Calculations on MgHgSe<sub>2</sub> (space group No. 122) with an estimate of the branch point (r²SCAN) yield a charge neutrality level (CNL) measured from the top of the valence band of 1.35 eV. With an estimate of the branch point (r²SCAN), we obtain for chalcopyrite cadmium tin diphosphide a charge neutrality level (CNL) measured from the top of the valence band of 0.31 eV. With an estimate of the branch point (r²SCAN), we obtain for Ca3AsCl3 (space group Pm-3m) a charge neutrality level (CNL) measured from the top of the valence band of 0.46 eV. Calculations on α-Ga<sub>4</sub>GeO<sub>8</sub> with an estimate of the branch point (r²SCAN) yield a charge neutrality level (CNL) measured from the top of the valence band of 3.05 eV.